Calculated properties

Q: What does PET-OMat-S (machine-learned potential) give for CoNiB2(100) in Pmn21 (7.4 Å film)?
A: The surface energy γ is 2.7 J/m2.

Task: estimate the vdW-DF-C09 result for the (100) surface of CrTaO4 in Cmmm (6.5 Å film) (remark: doubtful: it includes the strain energy of another functional's geometry).
Answer: surface energy γ 1.7 J/m2

Q: What does DFT (LDA) give for Fe2Ni3(100) in C2/m (10.7 Å film) (remark: doubtful: it includes the strain energy of another functional's geometry)?
A: The surface energy γ is 3.3 J/m2.

Task: estimate the revPBE+D3 result for Ga2InAsSb2(11-20) in P3m1 (6.5 Å film) (remark: doubtful: it includes the strain energy of another functional's geometry).
Answer: surface energy γ 0.6 J/m2